Calculated properties

[DFT (r2SCAN)] Ti2Ni3Pd3 (P3m1): density = 9.30 g/cm³, cohesive energy = 4.96 eV/atom, states at Fermi level = 0.235 per eV per atom